Computed values

NiSrTeO6(11-20) slab (P312), 10.0 Å thin film; HISS (remark: doubtful: the cells may be in different spin or electronic states, so their differences needn't come from the stated change); electron affinity 5.36 eV
Ba4AuGa (P4/mmm), Y substituting for Ba (next to 5 Ba and 4 Ga), 1 in 16; vdW-DF-cx (remark: doubtful: it includes the strain energy of another functional's geometry); substitution energy -0.04 eV
Cu3SbTe4 (Fmm2); PBEsol; calculated band gap 0.00 eV
Na2GeSe3 (P2_1/c), P on the Se site (site 2 of 3), substituted fraction x = 1/12; r2SCAN; net spin moment of the cell 1 μB; largest spin moment on one atom 0.418 μB